compound & symmetry & case & method & energy cost of spin disorder [meV per spin] & local magnetic moment size in the magnetically disordered state relative to the ordered state [%] & pressure change on spin disordering [GPa] \\
\hline
MnMgGe & P4/nmm & transition: Néel & PBE & 65 & 95 & -0.9 \\
Mn₂Ca₃P₂F₄ & I4/mmm & transition: Néel & r²SCAN & 219 & 100 & 0.4 \\
KNiRuO4 & P-1 & transition: Curie & r²SCAN & 53 & 104 & 0.5 \\
iron dichloride & Pnnm & transition: Néel & r²SCAN & 26 & 101 & 0.3 \\